r2SCAN run on low-density a-InGaZnO4 (ρ = 5.53 g/cm³), O atom (bonded to 1 In and 2 Ga at 1.84 to 2.18 Å) (the lower in coupling of 2 such), defect-free, quenched sample 4 (remark: such values missed their lab check; a learned potential made the glass) finished: ¹⁷O quadrupolar coupling constant C_Q = 5.31 MHz, quadrupolar asymmetry parameter ηQ = 0.23